crystal & space group & system & theory & remark & result \\
\hline
Rb$_4$SeTe & R-3m, #166 & -2.4% biaxial strain in the (11-20) plane & PET-OMat-S+D3(BJ) (machine-learned potential) & - & strain energy E$_s$ 3.587 meV atom⁻¹; average in-plane normal stress (+ tensile, − compressive) -0.540 GPa \\
Li$_2$CN$_2$ & R-3m, #166 & - & GGA-PBEsol & - & static k value 6 \\
BaAsO$_3$ & R3m, #160 & - & r²SCAN+D4 & doubtful & hole effective mass (harmonic mean over directions) 2.327 mₑ \\
AlGaScN$_3$ & P6$_3$mc, #186 & - & r²SCAN & doubtful & conduction-band effective mass 0.28 mₑ \\
SnZnLi$_2$STe$_3$ & Cm, #8 & - & optB88-vdW & - & conduction-band effective mass 0.21 mₑ \\
Pt$_3$NiTi$_4$Ge$_4$ & P-43m, #215 & - & PET-OMAD-S (machine-learned potential) & - & v$_t$ (polycrystal) 2.681 km/s; θ$_D$ from elastic constants 349.8 K \\
Ba$_5$Sb$_3$P & Cmc2$_1$, #36 & - & r²SCAN & - & nearest-neighbor distance averaged over Sb atoms 3.181 Å \\
V7Cr & I4/mmm & +3% biaxial strain in the (001) plane, other dimensions held & GGA-PBEsol & - & density of states within about 0.2 eV of the Fermi energy 1.675 states/eV per atom; strain energy E$_s$ 31.18 meV atom⁻¹; average in-plane normal stress (+ tensile, − compressive) 12.08 GPa \\
AgCdLa$_4$Mg$_6$ & Fmm2, #42 & - & GGA-PBEsol & - & volume per atom 26 Å3/atom \\
Ru$_3$TaSc$_2$Si$_3$ & Amm2, #38 & - & PET-MAD-S 1.6 (machine-learned potential) & - & softest optical mode frequency at q = 0 (negative if unstable) 99.93 cm⁻¹ \\
AlAg$_2$BS$_4$ & I-4, #82 & - & mBJ & - & calculated bandgap energy 3.1 eV \\
Al$_4$NbMg & F-43m, #216 & - & HSE & - & calculated bandgap energy 0.0 eV \\
YInSc$_2$N$_4$ & P4mm, #99 & - & GGA-PBEsol & - & heat of formation -1.4 eV per atom \\
BiAg$_3$Se$_4$ & P-43m, #215 & - & r²SCAN & - & density of states within about 0.2 eV of the Fermi energy 0.548 states/eV per atom \\
Au$_3$Rb$_2$Cs & P4/mmm, #123 & - & GGA-PBEsol & without LO-TO splitting & highest optical phonon frequency at Γ 95 cm⁻¹ \\
NiMgP & I4/mmm, #139 & - & LDA & - & density of states within about 0.2 eV of the Fermi energy 0.258 states/eV per atom \\
CuMgBa & P4/nmm, #129 & - & optB86b-vdW & - & heat of formation -0.1 eV per atom \\
AlV$_3$ & Pm-3n, #223 & -0.75% uniaxial strain along [110] & HSE & doubtful & volume per atom 14 Å3/atom \\
Zn$_2$NbTi$_3$ & P4/mmm, #123 & - & LDA & doubtful: it includes the strain energy of another functional's geometry & heat of formation -0.1 eV per atom \\
Zn$_3$Se$_2$Te & P3m1, #156 & - & PBEsol+U+D4 & - & hole effective mass (harmonic mean over directions) 0.223 mₑ; G$_{Hill}$ 26.59 GPa; E$_{Hill}$ 69.72 GPa; C11 103.2 GPa; C12 42.99 GPa \\
Ba2CuO2F & R-3m & - & r²SCAN+D3(BJ)-ATM & - & calculated bandgap energy 2.5 eV \\
KCsSb$_2$SSe$_3$ & P1, #1 & -2.25% biaxial strain in the (001) plane, other dimensions held & GGA-PBEsol & - & static k value 15 \\
ZnBeTeS & Pm, #6 & - & WC & - & calculated bandgap energy 1.1 eV \\
NiAs$_2$ & Pnnm, #58 & on the lattice of NiP2 & SCAN & - & density of states within about 0.2 eV of the Fermi energy 0.265 states/eV per atom \\